Formula & Symmetry & System & Theory & Remark & Result \\
\hline
CuAu-ordered GaAlN$_2$ & - & - & WC & - & mean atomic volume 11.2 Å³ per atom \\
WMoO$_6$ & Amm2 & 2D slab, layer number N = 1 & DFT-HSE06 & doubtful & electron affinity χ 8.64 eV \\
GaBAsSb & R3m & (11-20) surface, 7.6 Å film & PET-OMAD-S (machine-learned potential) & - & surface energy per unit area 0.75 J/m^2 \\
Ga$_2$GeTe(11$\bar{2}$0) slab & R3m & 6.2 Å slab & DFT (LDA) & - & average nearest-neighbour interatomic distance 2.505 angstrom; film thickness measured between the outermost atomic centers 4.892 angstrom; shortest interatomic distance 2.437 angstrom \\
Al3In2GaTe2Se4 & - & sheet & DFT-PBEsol & - & average nearest-neighbour interatomic distance 2.525 angstrom; z$_{max}$ − z$_{min}$ of the atomic positions 5.387 angstrom; unit cell dimension a 3.925 angstrom; cell parameter along the b axis 20.34 angstrom; In–neighbour distance averaged over the 4 closest atoms 2.689 angstrom; Al–neighbour distance averaged over the 4 closest atoms 2.560 angstrom \\
SrBiO$_2$I(100) slab & Cmcm & 8.8 Å slab & DFT-PBEsol & - & E$_{vac}$ − E$_{VBM}$ 5.65 eV \\
Ga$_2$Al$_2$SbP$_3$ & P3m1 & - & PET-OMAD-S (machine-learned potential) & - & bulk modulus 69 GPa \\
In$_4$AlGaN$_6$ & Cm & - & DFT-PBE & - & bulk modulus 139 GPa \\